Na₅WSbSe₈ (space group Fdd2) / DFT-HSE06 / computed least direct gap: 2.26 eV
(010) La₂Zn₃Cl₁₂ surface (space group C2/c), different surface termination / r2SCAN+rVV10 / surface energy: 0.31 J/m2
K₆Ba₆In₅AlP₁₂ (space group P2₁2₁2) / r2SCAN+rVV10 / volume: 30.2 Å³/atom
LiV7(NH3)Se14 (space group P1) / r2SCAN+rVV10 / volume: 24.0 Å³/atom
Pt₁₅TcPS₁₅ (space group P1) / DFT-r2SCAN / bulk modulus: 158 GPa
Y₃Ir₃Sn (space group Cmcm) / DFT-r2SCAN / computed band gap: 0.00 eV
In₄SeS₅ (space group Pmmn) / DFT-HSE06 / computed band gap: 1.26 eV
ClO₃F (space group R3m) / r2SCAN+rVV10 / volume: 15.7 Å³/atom